[r2SCAN] VSc3O6 (R-3), (0001) facet: surface energy = 1.40 J/m2
[r2SCAN] Be4Cr2WB4 (I4/mmm): density = 6.75 g/cm³, energy above competing phases = 85 meV/atom, cohesive energy = 5.19 eV/atom, states at Fermi level = 0.26 per eV per atom